[DD-RSH-CAM] BaCa2Br6 (No. 162): theoretical direct band gap = 7.629 eV
[LDA] ordered HgS0.25Se0.75 (No. 8): mean atomic volume = 27.9 Å^3/atom
[PBEsol] CeCoGe3 (No. 107), uniaxial [100] strain of -0.5% (remark: without LO-TO splitting): ω_max(Γ) = 316 cm⁻¹
[HSE06] HfNbN (No. 31): theoretical band gap = 0.00 eV
[PET-OMat-S (machine-learned potential)] Ti3Ru3BP2 (P-62m): mean atomic volume = 13.0 Å^3/atom
[LDA] orthorhombic bismuth metasilicate (No. 36): theoretical direct band gap = 2.715 eV
[optB88-vdW] Pd3Zn (No. 139): wavenumber of the lowest-lying optical phonon at the Brillouin zone centre (negative if imaginary) = 119.3 cm⁻¹
[TASK] calcium monophosphide (No. 189): theoretical direct band gap = 2.006 eV
[PBEsol] BaLuPd2P2 (No. 164): formation energy = -1.14 eV atom⁻¹
[r2SCAN] ordered Cd0.5Hg0.5Se (No. 8), under biaxial strain of +1.5% in the (001) plane, other dimensions fixed: avg. NN distance r_NN = 2.686 angstrom, min. Cd–1NN distance = 2.678 angstrom, maximum first-shell bond length around cadmium = 2.691 angstrom
[HSE06] RhPt2Sn (No. 123) (remark: without LO-TO splitting): ω_max(Γ) = 210 cm⁻¹
[PET-MAD-S 1.6 (machine-learned potential)] MgZn2Se3 (No. 8): mean atomic volume = 23.9 Å^3/atom